DFT results

PET-MAD (a learned potential) predicts that the O hop across the O-Si⁴⁺-O unit at site 76 (Si-O-Si bridges of 137° and 158°) in model A of amorphous SiO2 has a net energy change on hopping of 0.543 eV and a migration energy barrier of 1.82 eV.